rhombohedral Br₃Cd₂Cl₃Cs₂ in R3̄m, #166, superlattice period 1 + 1
functional: r2SCAN
theoretical band gap E_g: 1.67 eV

orthorhombic BaO₃Ti in Amm2, #38
functional: GLLB-SC
electron band mass: 0.88 m_e
experimental value: BaO3Ti (phase not stated): electron mass 10 m_e (smallest effective mass, slightly oxygen-deficient)

Al2Ga2SbAs3 in R3m
functional: PBE
ρ: 4.430 g/cm3
mean distance to the closest neighbouring atom: 2.508 Å
a: 4.151 Å
lattice constant c: 40.68 Å
average distance d_avg from Al to the 4 nearest atoms: 2.545 Å

rutile HfO2 in P42/mnm
functional: r2SCAN
formation energy: -3.89 eV per atom
experimental value: HfO2 (monoclinic, P21/c): formation enthalpy -1117.6 kJ/mol (298 K, combustion calorimetry)

ZrTiSe2S2 in P-3m1, 2 + 2 superlattice
functional: LDA
DOS within ~0.4 eV of E_F: 0.220 states/eV per atom
G_Hill: 30.88 GPa
E_VRH: 74.75 GPa
second-order elastic constant C11: 135.6 GPa
second-order elastic constant C12: 28.26 GPa
second-order elastic constant C13: 11.83 GPa

monoclinic IMgPZn in Pc, #7, superlattice period 2 + 2
functional: PBE0@PBE
theoretical band gap E_g: 2.48 eV

trigonal NiRu₂ in P3̄m1, #164
functional: PBEsol
average volume per atom: 12.6 Å³ per atom

YCl, sheet, two layers, turned 180°, Cl over Cl
functional: vdW-DF2
work function Φ: 4.99 eV

MoSeTe, nanosheet, parallel bilayer, Te-on-Mo stacking
functional: PBE+D3(BJ)
remark: doubtful
VBM depth below vacuum: 5.46 eV

NaLiZn3Te4 in F-43m, 2 + 2 superlattice
functional: PET-OMAD-S (machine-learned potential)
formation energy: -0.50 eV per atom

tetragonal FeNiPdPt in P4/mmm, #123, superlattice period 1 + 1
functional: PBEsol
DOS within ~0.4 eV of E_F: 0.993 states/eV per atom
spin polarization around the Fermi energy: -54.46 %
max. atomic spin moment m_s: 3.058 μ_B

tetragonal NbRu₄TaTi₂ in P4/mmm, #123, superlattice period 1 + 1
functional: MACE-MPA-0 (machine-learned potential)
second-order elastic constant C44: 54.03 GPa

GeSSe, sheet, two layers, turned 180°, Se over Se
functional: HSE03
theoretical band gap E_g: 0.46 eV

PtSSe, nanosheet, bilayer, parallel stacking, Se over Se
functional: LDA
remark: doubtful
VBM depth below vacuum: 5.90 eV

Nb2CN in P-6m2, 1 + 1 superlattice
functional: MACE-MPA-0 (machine-learned potential)
average volume per atom: 11.3 Å³ per atom

tetragonal AgCuIn₅Sn in P4mm, #99, superlattice period 2 + 2
functional: PET-MAD-S 1.6 (machine-learned potential)
formation energy: 0.05 eV per atom